Computed values

AgPdIn2Bi2 (F222, orthorhombic)
functional: DFT (PBEsol)
min. optical phonon freq. at Γ (imag. as negative): 50.94 cm^-1

SrMgIn2 (Fm-3m, cubic)
functional: DFT (r2SCAN)
min. optical phonon freq. at Γ (imag. as negative): 71.09 cm^-1

Cu2Co2PtNi (P4/mmm, tetragonal)
functional: EAM (force field)
min. optical phonon freq. at Γ (imag. as negative): 77.05 cm^-1

ZrTa3Si4Te4 (I4mm, tetragonal)
functional: rVV10
min. optical phonon freq. at Γ (imag. as negative): 67.19 cm^-1

Pt2Al3 (I4/mmm, tetragonal)
functional: PET-OMat-S (machine-learned potential)
min. optical phonon freq. at Γ (imag. as negative): 71.97 cm^-1

ordered Sn0.2Ge0.1Si0.7 (Imm2, orthorhombic)
functional: DFT (r2SCAN)
min. optical phonon freq. at Γ (imag. as negative): 58.77 cm^-1
direction-averaged lattice contribution to the thermal conductivity at 300 K: 34.61 W/(m·K)
average lattice thermal conductivity of the isotopically pure crystal at 300 K: 38.00 W/(m·K)

Pt3SSe2Te3 (P3m1, trigonal)
functional: rev-vdW-DF2
min. optical phonon freq. at Γ (imag. as negative): 20.77 cm^-1

Ga3Al2BAs6 (P3m1, trigonal), (0001) plane strained biaxially by +1.6%, remaining dimensions unchanged
functional: PET-OMAD-S (machine-learned potential)
min. optical phonon freq. at Γ (imag. as negative): 39.55 cm^-1

La2CN2O2 (P-3m1)
functional: DFT (r2SCAN)
min. optical phonon freq. at Γ (imag. as negative): 89.17 cm^-1
mean electronic dielectric constant ε∞: 3.958
zero-frequency electronic refractive index (directional average): 1.990
refractive index difference ne − no: 0.282

SnGe (P-3m1)
functional: hybrid DFT (HSE06)
min. optical phonon freq. at Γ (imag. as negative): 40.87 cm^-1

RbAuICl (R3m, rhombohedral)
functional: DFT (PBEsol)
min. optical phonon freq. at Γ (imag. as negative): 46.88 cm^-1
mean electronic dielectric constant ε∞: 2.559
zero-frequency electronic refractive index (directional average): 1.600
refractive index difference ne − no: 0.292

MnFeZn4 (P4/mmm, tetragonal)
functional: DFT (r2SCAN)
remark: doubtful
min. optical phonon freq. at Γ (imag. as negative): 85.98 cm^-1

LaPd2Ga (R-3m, rhombohedral)
functional: hybrid DFT (HSE06)
min. optical phonon freq. at Γ (imag. as negative): 85.05 cm^-1

Hf4O (Pm-3m, cubic)
functional: rev-vdW-DF2
min. optical phonon freq. at Γ (imag. as negative): 114.6 cm^-1

NaLi2Zr3Rh3Sn3 (Imm2, orthorhombic), at 6 gigapascals
functional: DFT (r2SCAN)
min. optical phonon freq. at Γ (imag. as negative): 104.8 cm^-1

YLaIrZn (F-43m, cubic)
functional: hybrid DFT (HSE06)
min. optical phonon freq. at Γ (imag. as negative): 57.58 cm^-1

moganite (SiO2) (C2/c), +3% biaxial strain in the (100) plane
functional: DFT (PBEsol)
min. optical phonon freq. at Γ (imag. as negative): 42.49 cm^-1
mean electronic dielectric constant ε∞: 2.375
zero-frequency electronic refractive index (directional average): 1.541
lab value: unstrained SiO2 (amorphous, fused silica glass): refractive index 1.458 (at 589 nm); unstrained SiO2 (phase not stated): electronic permittivity 2.3 (square of refractive index)

CuSiO3 (Pmma, orthorhombic), -3% uniaxial deformation along [010]
functional: PET-OMat-S+D3(BJ) (machine-learned potential)
remark: not the ground state
min. optical phonon freq. at Γ (imag. as negative): 72.88 cm^-1

ordered AgZnAl0.5Ga0.5Se3 (P1, triclinic)
functional: DFT (PBEsol)
min. optical phonon freq. at Γ (imag. as negative): 34.30 cm^-1

BaCaMo4O8 (Amm2), +2.4% uniaxial strain along [001]
functional: PET-OMat-S (machine-learned potential)
remark: doubtful: it relaxed to a cell whose proportions differ from the given one's by over 8%
min. optical phonon freq. at Γ (imag. as negative): 66.04 cm^-1

VSe (P6_3/mmc, hexagonal), -1.6% equibiaxial strain in (0001)
functional: DFT (PBEsol)
remark: not the ground state
min. optical phonon freq. at Γ (imag. as negative): 162.6 cm^-1

ScCd3AlO6 (R3m, rhombohedral), at 16 gigapascals
functional: MACE-MPA-0 (machine-learned potential)
min. optical phonon freq. at Γ (imag. as negative): -34.23 cm^-1

Al2SbAs (P4/mmm), +2.4% uniaxial strain along [110]
functional: DFT (PBEsol)
min. optical phonon freq. at Γ (imag. as negative): -90.13 cm^-1

La2PdZn (Amm2, orthorhombic)
functional: DFT (PBEsol)
min. optical phonon freq. at Γ (imag. as negative): 65.87 cm^-1